OFR2 predicts that La4Sc [I4/mmm] has a calculated band gap of 0.00 eV.

HSE06 predicts that Ba2Ir2BGe2 [C2/m] has a calculated band gap of 0.00 eV.

r2SCAN predicts that the AlB3P2As2(11-20) surface [P3m1] (5.1 Å film) (remark: doubtful: the gap is so narrow that the bands may be crossed or inverted) has a calculated band gap of 0.12 eV.

HSE12s predicts that the CaPt2GaSi(100) surface [P4/nmm] (6.2 Å film) has a calculated band gap of 0.00 eV.

HSE06 gives a slab cut parallel to the (100) plane of Fe4Ni5 (about 11 Å thick ({110} on the underlying cubic axes), with Mn for the outermost Fe) a calculated band gap of 0.00 eV.

HSE06 predicts that the GaAlNAs(100) surface [Pmn2_1] (3.5 Å film) has a calculated band gap of 2.80 eV.

PBEsol predicts that a slab cut parallel to the (10-11) plane of La3Y2 (about 9 Å thick ({733} on the underlying cubic axes), with Lu for the outermost Y) has a calculated band gap of 0.00 eV.

HSE06 gives a 2D form of HfPbS2Te2 a calculated band gap of 0.00 eV.

HSE06 predicts that the (100) surface of MgAg2GeS4 [I-4] (8.5 Å film) has a calculated band gap of 2.40 eV.

PBEsol predicts that Cs2NaTiBr6 [Fm-3m] has a calculated band gap of 0.00 eV.

TASK gives a 2D form of lead(II) oxide [P6_3mc] (4 layers) a calculated band gap of 2.87 eV. Experiment gives bulk PbO (phase not stated) a band gap of 2.8 eV.

HSEsol gives the (110) surface of MgZrPd2 [P4/mmm] (9.1 Å film) a calculated band gap of 0.00 eV.